First-principles data

AlIn3As4 (P-43m)
functional: PET-OMat-S (machine-learned potential)
remark: without LO-TO splitting
highest Γ-point phonon frequency: 311 cm⁻¹

LaScO$_{3}$ (P3m1)
functional: MACE-MPA-0 (machine-learned potential)
remark: without LO-TO splitting
highest Γ-point phonon frequency: 560 cm⁻¹